Within rev-vdW-DF2, B4CF8 (I-4) is found to have a theoretical band gap of 6.95 eV.
Within hybrid DFT (HSE06), SrV3NSe4 (P2/m) is found to have a theoretical band gap of 0.73 eV.